amorphous oxide with a metal composition of In:Ga:Zn = 2:3:1, O atom (bonded to 1 In and 2 Ga; 3.31 Å from the defect) at interstitial H (charge -1; as a hydroxyl; nearest metals In at 2.3 Å, Ga at 2.5 Å, Ga at 2.6 Å, Ga at 2.7 Å and Zn at 3.0 Å)
functional: r2SCAN meta-GGA
remark: not checked against measurements; a learned potential made the glass; metals trap two of the electrons, and in HSE06 such forms are almost never as stable as charge +1; includes a lasting rearrangement of the glass; without the cell's charged background, about 0.2 eV higher per unit of positive charge; with the core hole its sign may differ
initial-state oxygen 1s core-electron binding energy minus its mean value in the film without defects: -0.42 eV
O 1s binding energy shift in the initial-state approximation, relative to the same atom without the defect: -0.08 eV

β-Si3N4(0001) with 6.0 OH and 6.0 NH per nm², etch step (*N)2Si(OH)2 + H2O(g) → (*N)Si(OH)3 + *NH (H2O breaking the Si-N back bond; once the site has reacted with 1 H2O; the site also has a dative bond to *NH2), 1.50 nm² cell
functional: transition-state theory on RPBE//r²SCAN+rVV10
remark: r2SCAN+rVV10 missed its lab check on barriers; a higher saddle may lie on the way; includes the relief of any strain from the step before; the surface is metastable, as it has a lower form
log10 of the forward rate per vacant site (s⁻¹) from the gas at a reactant partial pressure of 1 Torr and 25 °C: -15.6
log10 of the forward rate per vacant site (s⁻¹) from the gas at a reactant partial pressure of 1 Torr and 250 °C: -8.2
log10 of the forward rate per vacant site (s⁻¹) from the gas at a reactant partial pressure of 1 Torr and 600 °C: -4.2
log10 k (k in s⁻¹, reaction from the adsorbed state, 25 °C): -11.7
log10 k (k in s⁻¹, reaction from the adsorbed state, 250 °C): -1.4
log10 k (k in s⁻¹, reaction from the adsorbed state, 600 °C): 4.1

monoclinic HfO2 (space group P21/c), vacancy of O next to interstitial H, on the O site with 3 Hf neighbours at a mean 2.08 Å, net spin 1 μB at charge +2 and 0 μB at charge +1, in a metastable form at charge +1
functional: DD-r²SCAN
remark: one charge is never the lowest (negative U); the pair isn't bound at some charges; the host also self-traps holes; such values missed their lab check
PL band width W(0 K) for hole capture by the +1 state: 0.49 eV

amorphous oxide with a metal composition of In:Ga:Zn = 5:1:6, O atom (bonded to 3 In and 1 Zn; 2.71 Å from the defect) at interstitial H (charge -1; as H on metal; nearest metals Zn at 1.6 Å, In at 2.0 Å, In at 3.3 Å, In at 3.3 Å and Zn at 3.4 Å)
functional: r2SCAN meta-GGA
remark: such values missed their lab check; a learned potential made the glass; usually not the lowest form at this charge
¹⁷O quadrupole coupling constant (C_Q): 2.17 MHz
asymmetry η_Q of the quadrupole coupling tensor: 0.89

the reaction CH2CCH* → CHCCH* + H* on Rh(100)
functional: optB88-vdW//rev-vdW-DF2
remark: not checked against measurements
reaction energy for separately adsorbed reactants and products: 0.29 eV

(110) surface of molybdenum, initially bare, with 28.6 hydrogen atoms added per square nanometer, recoil ejection of MoH2 from the surface, kick along the outward normal to the group MoH2 as a whole, which has 6 Mo-Mo and 5 Mo-H bonds to the surface and whose Mo lies 1.59 Å below the highest atom, 0.84 nm² cell at 0 K
functional: r²SCAN+rVV10 on r²SCAN geometries
remark: the same calculation in r2SCAN missed its lab check on differences between elements' cohesive energies
E_removal (neutral MoH₂ to infinite separation, unrelaxed): 7.58 eV

amorphous InGaO_x (In/Ga = 2/1), O atom (bonded to 2 In and 1 Ga; 3.39 Å from the defect) at an O vacancy (charge +2; the missing O was bonded to 2 In and 1 Ga; nearest metals Ga at 1.9 Å, In at 2.5 Å, In at 2.8 Å, In at 3.2 Å and In at 3.6 Å)
functional: r2SCAN meta-GGA
remark: such values missed their lab check; a learned potential made the glass; includes a lasting rearrangement of the glass
¹⁷O quadrupole coupling constant (C_Q): 5.26 MHz
asymmetry η_Q of the quadrupole coupling tensor: 0.56

clean Ta(110) single-crystal surface, ordered monolayer of the alcohol C10H5F17O (R-OH → RO* + ½ H2, R = 1H,1H,2H,2H-perfluorodecyl), 3.72 molecules per nm², 2 per cell
functional: rev-vdW-DF2
number of gauche defects in the chains: 0 per cell
number of adsorbate–surface bonds averaged over the molecules: 3 per molecule
mean bond length between adsorbate O and surface Ta: 2.23 Å

uncovered (111) face of aluminum, Cl atom (bonded to W, and to Al of the surface; one of 4 alike) of intact adsorbed WCl5, coverage 0.91 per nm²
functional: PBEsol ΔSCF on r²SCAN+rVV10 geometries
remark: not checked against measurements; may be in another magnetic state
Cl 2p3/2 binding energy shift relative to Cl bonded to H in gas-phase HCl (work function of the adsorbate-free surface added): -4.68 eV

wurtzite ZnO (space group P63mc), Ru on Zn's site, with the pure elements as reservoirs
functional: HSE06 hybrid DFT
remark: a hybrid suits this metal reservoir poorly; not checked against measurements
defect formation energy at mid-gap: 2.63 eV
most stable charge state with the Fermi level at midgap: 2 e
formation energy (charge +3, Fermi level at VBM): -0.06 eV
formation energy (charge +2, Fermi level at VBM): 0.09 eV
formation energy (charge +1, Fermi level at VBM): 1.90 eV

hydroxylated monoclinic ZrO2(001), with 7.5 bridging OH per nm², etch step *Zr + *OH + HI(g) → *Zr-I + H2O(g) (HI turning OH into H2O), 1.07 nm² cell
functional: transition-state theory on r²SCAN+rVV10
remark: not checked against measurements; a barrierless path may exist; the products lie above the transition state
log10 of the forward rate per vacant site (s⁻¹) from the gas at a reactant partial pressure of 1 Torr and 600 °C: 4.3
log10 k (k in s⁻¹, reaction from the adsorbed state, 25 °C): 10.6
log10 k (k in s⁻¹, reaction from the adsorbed state, 250 °C): 11.1
log10 k (k in s⁻¹, reaction from the adsorbed state, 600 °C): 11.3

the reaction IrCl(CO)3* → Ir(CO)3* + Cl* on Ir(111) precovered with 5.8 CO per nm², 1.03 nm² cell
functional: harmonic transition-state theory on rev-vdW-DF2
remark: this method missed its lab check on clean surfaces' barriers; the layer rearranges into a higher form than its reference, and a lower one may exist; may be too fast, as any rise to the separated fragments isn't counted
log10 of the forward rate constant in s⁻¹ at 200 °C: 10.2
log10 of the forward rate constant in s⁻¹ at 300 °C: 10.6
log10 of the forward rate constant in s⁻¹ at 400 °C: 10.9
log10(reaction probability per collision from the gas) at 300 °C, site blocking by the layer ignored: 0.0

Zn transport along the coincidence interface of Cu(111) with TaN(0001) of WC type, Ta-terminated, matched at 4:3 surface cells, rotated by 30°, TaN strained by -0.6% and -0.6%
functional: RPBE
remark: the same calculation in r2SCAN missed its lab check; an idealized interface; may depend on the cell's width
migration energy of the Zn–vacancy pair on Cu sites along [1̄01]: 0.48 eV
migration energy of the Zn–vacancy pair on Cu sites along [12̄1]: 0.48 eV

clean Ag(111) single-crystal surface, ordered monolayer of the phosphonic acid C6H2F5O3P (R-PO(OH)2 → RPO3H* + ½ H2, R = pentafluorophenyl), 3.97 molecules per nm², 2 per cell
functional: optB88-vdW on rev-vdW-DF2 geometries
remark: not checked against measurements
reaction energy per molecule relative to the uncoated surface and gas-phase molecules (negative = favorable): -1.84 eV

hydroxylated (101) face of α-cristobalite SiO₂ with 4.9 OH nm⁻² present as single silanols, band of the antisymmetric Hf-O stretch of OH bonded to Hf (one mode per cell) at the reacting site before the step Hf-O-H* + Ti(OMe)4 → Hf-O-Ti(OMe)3* + MeOH (earlier: HfCl4 binds at O-H and loses Cl as HCl, then H2O replaces the grafted group's Cl with OH, releasing HCl (three times)), 1.6 nm² cell
functional: rev-vdW-DF2
average length of the stretching bonds: 2.038 Å

zinc-blende ZnSe, (V(Se) + In(Zn)) complex, charge -1, atom: In with 3 Zn at 2.73 to 3.24 Å and 3 Se at 2.79 to 3.05 Å, part of the defect
functional: r2SCAN meta-GGA
ground-state Bader charge of In: 0.64 e

TiB2 (space group P6/mmm), dissolved Fe, rich limits set by the pure elements or spontaneous vacancies, ignoring other compounds
functional: r2SCAN meta-GGA
remark: not checked against measurements; may not be converged with the cell's size; this route is in doubt
equilibrium activation energy for diffusion by the interstitial mechanism, relative to its most stable site (Ti-rich limit): 4.73 eV
equilibrium activation energy for diffusion by the interstitial mechanism, relative to its most stable site (B-rich limit): 7.96 eV

diamond cubic Si (space group Fd3̄m, #227), Pd(Si)
functional: DD-RSH-CAM
remark: less sure for a partly filled d or f shell
(+1/0) charge transition level above the VBM: 0.39 eV
(+1/0) charge transition level below the CBM: 0.70 eV
experiment: Si (Fd-3m): defect level above the valence band = 0.32 eV (for Pd, donor, atomic configuration uncertain, Hall effect or DLTS), defect level above the valence band = 0.32 eV (for Pd, donor, defect configuration uncertain, Hall effect or DLTS)

ordered Hf₀.₅Zr₀.₅O₂ (space group Pc, #7), Sr(Hf), polar orthorhombic phase, Hf and Zr in alternate (001) planes, charge -1, spin 1/2, about C1 symmetry, nucleus: Hf with 7 O at 2.04 to 2.25 Å, 3.15 Å from the atom with the most spin
functional: HSE06 hybrid DFT
remark: this charge is never the stable one
net spin within the atom's Voronoi cell: -0.004 electrons
integrated d spin density inside the atomic PAW sphere: -0.004 electrons

F-covered bixbyite In₂O₃(111) with 3.4 F atoms per nm², reaction In(NH2)2* + F* → In vacancy + InF(NH2)2(g) at a top In atom (originally bonded to 3 O and 3 F), 1.78 nm² cell
functional: RPBE//r²SCAN+rVV10
remark: not checked against measurements
E_des of the etch product: 3.28 eV

Nb (space group Im3̄m, #229), Pd(Nb)
functional: r2SCAN meta-GGA
remark: not checked against measurements
heat of solution of Pd from bulk palladium: -0.87 eV

monoclinic Ga₂O₃, S(O), charge +3, spin 1/2, on the O site with 3 Ga at a mean 1.91 Å, about C1 symmetry
functional: r²SCAN on HSE06 geometries
remark: this charge is never the stable one
sum of Ga atomic spin populations: 0.01 electrons
sum of O atomic spin populations: 0.44 electrons
sum of S atomic spin populations: 0.55 electrons

amorphous InGaZnO4 with 6.9 OH per nm², reaction O-Hf(NEtMe)3* + H2O → O-Hf(NEtMe)2(OH)* + HNEtMe (co-reactant's ligand exchange; following O-H* + Hf(NEtMe)4 → O-Hf(NEtMe)3* + HNEtMe; the grafted Hf is bonded to two O of the surface), 1.16 nm² cell
functional: transition-state theory on r²SCAN+rVV10
remark: this method missed its lab check on barriers; one patch of a glass that a learned potential made; the products lie above the transition state; the reference surface relaxed to a lower form
log10 of the surface reaction rate constant in s⁻¹, starting from the adsorbed state, at 100 °C: 5.7
log10 of the surface reaction rate constant in s⁻¹, starting from the adsorbed state, at 200 °C: 7.2
log10 of the surface reaction rate constant in s⁻¹, starting from the adsorbed state, at 300 °C: 8.2
log10 of the surface reaction rate constant in s⁻¹, starting from the adsorbed state, at 400 °C: 8.9

amorphous InZnO_x (In/Zn = 1/5), Zn atom (bonded to 3 O; 3.75 Å from the defect) at an O vacancy (charge +2; the missing O was bonded to 4 Zn; nearest metals Zn at 2.1 Å, Zn at 2.4 Å, Zn at 2.5 Å, Zn at 3.1 Å and Zn at 3.2 Å)
functional: HSE06 on r²SCAN geometries
remark: such values missed their lab check; a learned potential made the glass; includes a lasting rearrangement of the glass
⁶⁷Zn quadrupolar coupling constant C_Q: 52.4 MHz